Measurements on TiO2 (phase not stated) find an electron affinity of 4.8 eV (single crystal, (110) face, derived from measured work function minus bulk Fermi level depth, UPS and conductivity). Within GGA-PBE, a (110)-oriented surface of O$_2$Ti(B) (10.7 Å film) is found to have an EA of 4.50 eV.